Calculated properties

| crystal | symmetry | case | measured | theory | remark | result |
|---|---|---|---|---|---|---|
| rhombohedral antimony selenide | - | neutral Sb antisite on the Se site (6-fold site), 35-atom cell | - | PBE+D3(BJ) | - | mean outward shift of the defect site's first shell of neighbours 0.022 Å; largest shift of a host atom 0.132 Å |
| MoZrN2 | P3m1, no. 156 | under -0.5% of biaxial strain in the (0001) plane (on the ordered crystal's own axes) | - | PBEsol | - | lattice constant a 2.964 Å; lattice constant c 5.610 Å |
| AlScY2N4 | R3m, no. 160 | - | - | PET-OMAD-S (machine-learned potential) | - | formation energy -1.7 eV per atom |
| VSnS2Se2 | Pm | sheet, 1 layer | - | LDA | doubtful: differences from other cells or methods may come from unequal k-meshes, smearings or other settings | magnetic moment 0.1 μB per atom |
| magnesium aluminate (MgAl2O4) | R3m, no. 160 | Hg incorporated on the Al sublattice (4-fold site), 1 in 8 | - | PBEsol | - | net spin moment of the cell 0.998 μB; largest spin moment on one atom 0.219 μB |
| TiCsI3 | Pm-3m, no. 221 | - | - | RPBE | doubtful | density of states within about 0.4 eV of the Fermi level 0.657 states/eV per atom; spin polarisation near the Fermi level 99.70 % |
| InGa3P2Sb2 | Fmm2 | - | - | r2SCAN | doubtful: the gap is so narrow that the bands may be inverted | electron effective mass 0.05 electron masses |
| orthorhombic zinc germanium nitride(100) surface | Pna21, no. 33 | 13.8 Å film | - | PBE+D3 | - | ionization energy 5.2 eV |
| NiSi3P4 | I-42m, no. 121 | neutral Si self-interstitial, 32-atom cell, from the pure elements | - | PBE | doubtful: it includes the strain energy of another functional's geometry | formation energy 3.6 eV |
| ZrHfN2 | P-6m2, no. 187 | - | - | LDA | - | density of states within about 0.4 eV of the Fermi level 0.253 states/eV per atom |
| GeSiS4 | I-4, no. 82 | - | - | MACE-MPA-0 (machine-learned potential) | - | elastic constant C44 22.14 GPa; highest zone-centre vibration of the computed cell 450.1 cm⁻¹; Poisson's ratio (Hill average) 0.224; longitudinal speed of sound in a polycrystal 4.093 km/s; transverse speed of sound in a polycrystal 2.441 km/s; elastic Debye temperature 277.7 K |
| Pb5S4Se | C2/m, no. 12 | neutral Se antisite on the S site (site 2 of 2), 30-atom cell, from the pure elements | - | MACE-MPA-0 (machine-learned potential) | - | formation energy -0.1 eV |
| Mg3F2Br4(100) surface | I4/mmm, no. 139 | 15.4 Å film | - | PET-MAD-S 1.6 (machine-learned potential) | - | surface energy 0.2 J/m² |
| rock-salt potassium chloride(110) surface | Fm-3m, no. 225 | 6.6 Å film | KCl (Fm-3m): surface energy = 0.11 J/m² (298 K) | PBEsol | - | surface energy 0.3 J/m² |
| Sn3TiO8 | Cmmm, no. 65 | neutral interstitial H atom, 24-atom cell | - | B3LYP | - | calculated widest gap near the Fermi level 3.537 eV; calculated gap between filled and empty levels 0.000 eV |
| Hf3C2N(100) surface | C2/m, no. 12 | 13.7 Å film | - | PBEsol | - | work function 3.0 eV |